Calculated properties

DFT-r2SCAN predicts that a Zn atom (with a share of the trapped electrons; neighbours O at 1.94, 1.99 and 2.03 Å; nearest metal In at 2.56 Å; 1.8 Å from the defect) at an O vacancy (charge 0; the missing O was bonded to 2 In and 2 Zn; nearest metals Zn at 1.8 Å, In at 1.9 Å, Zn at 2.2 Å, In at 2.5 Å and In at 2.9 Å) in In-Ga-Zn oxide (amorphous, 2:1:2 metal atomic ratio) (remark: a learned potential made the glass; it may ionize in a larger cell) has a gain of s electrons in the atom's sphere (relative to the same atom without the defect) of 0.05.

r2SCAN+rVV10 predicts that a single Pd atom adsorbed on a free-standing 1H-MoS2 monolayer containing one substitutional Nb at one Mo site (where it lands) (remark: this method missed its lab check) has a distance from the sheet's mid-plane of 2.84 Å.

r2SCAN+rVV10 predicts that Ca-Hf co-doped wurtzite GaN with 16.7% Ca and 16.7% Hf on the cation sites (stress-free, one quasi-random Ga32Ca8Hf8N48 cell, single domain) has a clamped-ion piezoelectric constant e33 of -0.79 C/m², an internal-strain part of the piezoelectric constant e33 of 2.21 C/m² and a clamped-ion elastic constant C33 of 357 GPa.

PBEsol on HSE06 geometries gives F on O's site next to Li on Zn's site in InGaZnO4 (P2/m) (Ga and Zn ordered in rows, charge +2, spin 1, on the O site with 3 In and 1 Zn at a mean 2.12 Å, about C1 symmetry, nucleus: O with 1 Ga at 1.91 Å, 1 Li at 1.96 Å and 1 Zn at 2.03 Å, with the most spin, mean of 2 alike) an isotropic ¹⁷O hyperfine coupling a of -10.2 MHz, an axial ¹⁷O hyperfine coupling b (A∥ = a + 2b) of -36.3 MHz, a quadrupole coupling eQVzz/h of ¹⁷O of -5.62 MHz and a net spin on the atom (in its Voronoi cell) of 0.490 electrons.

DFT-HSE06 gives Zr_Ta in orthorhombic tritantalum pentanitride (on the 4c site with 6 N neighbours at a mean 2.08 Å) a highest stable charge of 3 e and a lowest stable charge of -1 e.

LAK predicts that Ni3B (Pnma) (r2SCAN structure, axes c < a < b) has a ballistic conductance per area (across the (001) plane) of 0.730 ×10¹⁵ S/m², a ballistic conductance per area (across the (100) plane) of 0.542 ×10¹⁵ S/m², a ballistic conductance per area (across the (010) plane) of 0.808 ×10¹⁵ S/m², a ballistic conductance per area (across the (110) plane) of 0.664 ×10¹⁵ S/m², a ballistic conductance per area (across the (101) plane) of 0.679 ×10¹⁵ S/m² and a ballistic conductance per area (across the (011) plane) of 0.775 ×10¹⁵ S/m².

HSE06 + Boltzmann transport with a constant relaxation time predicts that Ta5Ni4P4 (I4/m) (r2SCAN structure) (remark: the same calculation in r2SCAN missed its lab check on Hall coefficients for a constant mean free path) has an ordinary weak-field Hall coefficient at 295 K (negative if electron-like) (field along a) of 3.03 ×10⁻¹⁰ m³/C, an ordinary weak-field Hall coefficient at 295 K (negative if electron-like) (field along c) of -1.73 ×10⁻¹⁰ m³/C and an ordinary weak-field Hall coefficient at 295 K (negative if electron-like) (averaged over directions) of 1.44 ×10⁻¹⁰ m³/C.

rev-vdW-DF2//r2SCAN+rVV10 predicts that Cl-adsorbed cubic TaN(100) (θ = 7.8 Cl/nm², initially adsorbate-free surface) (0.77 nm² cell) (remark: r2SCAN+rVV10's magnetism here may be an artefact; the starting surface has a lower form) has a work function of 6.01 eV and a change in work function from the unmodified surface of 2.49 eV.